[DFT-r2SCAN] Ag6Al (R-3, no. 148), (0001) face, 7.0 Å thick film: computed band gap = 0.00 eV
[DFT-PBEsol] Cd3S2Te (Imm2), (010) surface, 12.8 Å film: computed band gap = 0.91 eV